- the gas-phase ligand exchange Sc(CH3)Br2 + Al(CH3)3 → Sc(CH3)2Br + Al(CH3)2Br: collision-limit rate theory on r2SCAN-D4//ωB97X-D3(BJ) (remark: not checked against measurements; no saddle was found, and the real rate may be far lower; the pair may be trapped as a complex) decadic logarithm of an upper limit on the reaction rate constant in cm³ per molecule per second at 100 °C in the high-pressure limit -17.0, decadic logarithm of an upper limit on the reaction rate constant in cm³ per molecule per second at 200 °C in the high-pressure limit -15.2, decadic logarithm of an upper limit on the reaction rate constant in cm³ per molecule per second at 300 °C in the high-pressure limit -14.0, decadic logarithm of an upper limit on the reaction rate constant in cm³ per molecule per second at 400 °C in the high-pressure limit -13.1
- reaction Ir(C2H4)2(acac)* → Ir(C2H4)(acac)* + C2H4* on Ir(211) precovered with 2.2 Si per nm², 1.82 nm² cell, acac: acetylacetonate: optB88-vdW//rev-vdW-DF2 (remark: the same calculation in rev-vdW-DF2 missed its lab check on clean surfaces' barriers; only an estimate, as no saddle converged; the clean surface's value is doubtful; it binds differently on the clean surface) ΔΔE_TS (covered − clean, each vs. gas phase) -0.01 eV
- pristine Ni(111), ordered monolayer of the phosphonic acid C11H25O4P (R-PO(OH)2 → RPO3H* + ½ H2, R = 11-hydroxyundecyl), 1-molecule cell, 4.81 molecules/nm²: rev-vdW-DF2 (remark: this kind of calculation missed its lab check; such changes were mostly too negative) change in work function after coating (Δφ) -0.70 eV
- polar Pca2₁ phase of HfO$_{2}$ with 18.8 cat.% Tb and compensating vacancies on 4.69% of O sites, 0 GPa, Hf$_{26}$Tb$_{6}$O$_{61}$ quasirandom supercell, single configuration: r2SCAN meta-GGA (remark: not checked against measurements; the polar phase is strongly distorted) B$_{VRH}$ 210 GPa, modulus of rigidity (Hill average) 89 GPa
- HNMe2 adsorbed on α-quartz SiO2(0001) with 9.7 F per nm², adsorbed without dissociation, 0.70/nm²: r2SCAN+rVV10 (remark: not checked against measurements) E$_{slab}$+ads − E$_{slab}$ − E$_{ads}$,free -0.94 eV
- the reaction Pt(CH2CHCH2)2* → Pt(CH2CHCH2)* + CH2CHCH2* on Si-terminated PtSi(011) (axes b < a < c) precovered with 5.7 Cl per nm², 1.58 nm² cell: RPBE//rev-vdW-DF2 (remark: the saddle is mainly another motion than the bond's breaking) transition-state energy referenced to the vapor-phase reactant 2.34 eV, ΔΔE_TS (covered − clean, each vs. gas phase) 4.35 eV
- V_O defect in the interface region of GeO$_{2}$ on Ge(111), 1.4 Å into the a-GeO$_{2}$ layer from interface 1, bonded to 2 Ge, E$_{F}$ at E$_{V}$(Ge), reference: O$_{2}$ molecules: r2SCAN meta-GGA (remark: one site in one model; not converged with the cell's size; not checked against measurements) ΔH$_{f}$ (q = +1) 4.74 eV
- H-covered AlN(000-1), reaction NH2(g) + H* → NH3(g) (abstraction by a radical) at a surface N atom, 3/4 of top-layer atoms capped by H, 1.00 nm² supercell: r2SCAN+rVV10 (remark: this method missed its lab check on barriers; the barrier may be largely the molecule's release from another site) E(TS) − E(adsorbed reactants) 0.48 eV, E$_{TS}$ relative to the separated reactants -0.09 eV, backward activation energy from the adsorbed product complex 0.44 eV